{"compound": "boundary diffusion of Zn in hcp Ru along the (112̄1)[11̄00] symmetric tilt boundary", "method": "RPBE", "remark": "the same calculation in r2SCAN missed its lab check", "solute segregation energy from the preferred site in bulk ruthenium (negative for binding) [eV]": -0.55}
{"compound": "N diffusion along the coincidence interface of Ru(0001) with N-terminated WC-type TaN(0001)", "system": "matched at 16:13 surface cells, rotated by 13.9°, TaN strained by 2.2% and 2.2%", "method": "DFT (r2SCAN)", "remark": "this method missed its lab check; an idealized interface; some host atoms leave their sites in the lowest form", "solute segregation energy from the preferred site in bulk ruthenium (negative for binding) [eV]": -0.78}